- MnRh5Pd2 (I4/mmm): DFT-r2SCAN DOS(E_F) 1.32 per eV per atom
- monoclinic RhSnS4 (#12): r²SCAN+rVV10 DOS(E_F) 0.66 per eV per atom
- hexagonal CeNi5 (#191): DFT-r2SCAN DOS(E_F) 0.83 per eV per atom
- tetragonal BaRh2Sn2 (#129): DFT-r2SCAN DOS(E_F) 0.67 per eV per atom
- orthorhombic Y5Ge4 (#64): DFT-r2SCAN DOS(E_F) 0.43 per eV per atom
- orthorhombic LaRh2GeN (#63): DFT-r2SCAN DOS(E_F) 0.71 per eV per atom
- CaYAl4 (F-43m): DFT-r2SCAN DOS(E_F) 0.51 per eV per atom
- cubic NbW2Mo (#225): DFT-r2SCAN DOS(E_F) 0.43 per eV per atom
- orthorhombic Sr3Rh4Sb4 (#71): DFT-r2SCAN DOS(E_F) 0.57 per eV per atom
- Y2Au2Zn3 (C2/m): DFT-r2SCAN DOS(E_F) 0.45 per eV per atom
- cubic Sr4CaTa3O12 (#229): DFT-r2SCAN DOS(E_F) 0.25 per eV per atom
- WMo8 (I4/mmm): DFT-r2SCAN DOS(E_F) 0.56 per eV per atom
- monoclinic VWSi4 (#12): DFT-r2SCAN DOS(E_F) 0.31 per eV per atom
- tetragonal Mg3Ag5 (#123): DFT-r2SCAN DOS(E_F) 0.28 per eV per atom
- ScCu2Al2 (I4/mmm): DFT-r2SCAN DOS(E_F) 0.45 per eV per atom
- rhombohedral Mg3TiRh4 (#166): DFT-r2SCAN DOS(E_F) 0.41 per eV per atom